Within rev-vdW-DF2, the reaction Al(CH₃)₃* → Al(CH₃)₂* + CH₃* on Al-terminated Al₃Ti(110) precovered with 3.6 N(CH₃)₂ per nm² (lateral cell area: 1.4 nm²) (remark: this method missed its lab check on clean surfaces' barriers; the layer rearranges into a higher form than its reference, and a lower one may exist; the barrier may be far too high, as the top wasn't joined to the reactant; no saddle, as the path falls straight to the products; further bonds break past the saddle) is found to have a barrier along the proposed path, relative to the gas-phase reactant of 0.49 eV.